w-AlN, Ga_Al-V_Al associate, charge -2, spin 1/2, about Cs symmetry, nucleus: Al with 4 N at 1.80 to 1.93 Å, 3.8 Å from the atom with the most spin, mean of 2 alike by HSE06 (remark: the isotropic part lacks core polarization) → ²⁷Al isotropic hyperfine coupling constant -1.51 MHz, b(²⁷Al) = (A_∥ − A_iso)/2 0.32 MHz